r2SCAN run on trigonal KScTe2 in P-3m1 finished: ΔEf = -1.48 eV/atom
PET-OMAD-S (machine-learned potential) run on Au6Sb3Te2Se in Cm finished: ΔEf = -0.03 eV/atom
r2SCAN run on InGa4PSb4 in R3m finished: ΔEf = -0.21 eV/atom
LDA run on rhombohedral WTaTe4 in R3m (remark: doubtful: it includes the strain energy of another functional's geometry) finished: ΔEf = -0.11 eV/atom
mBEEF run on tetragonal Cu3SnTe4 in I-42m (remark: doubtful: it includes the strain energy of another functional's geometry) finished: ΔEf = -0.20 eV/atom
PBEsol run on rhombohedral TiNbC in R-3m finished: ΔEf = -0.62 eV/atom
r2SCAN run on monoclinic Sc2InAlN4 in P2/m finished: ΔEf = -1.34 eV/atom
PBEsol run on Al2C in P-3m1 finished: ΔEf = -0.02 eV/atom
SevenNet-0 (machine-learned potential) run on orthorhombic Ti2NbRhAl4 in Pmmm finished: ΔEf = -0.61 eV/atom
HSE06 run on hexagonal CdSc4C2S in P-6m2 (remark: doubtful: it includes the strain energy of another functional's geometry) finished: ΔEf = -1.03 eV/atom
PBEsol run on tetragonal Mg6InSn in P4/mmm finished: ΔEf = -0.13 eV/atom
vdW-DF3-opt1 run on rhombohedral GaInBi2 in R3m finished: ΔEf = 0.07 eV/atom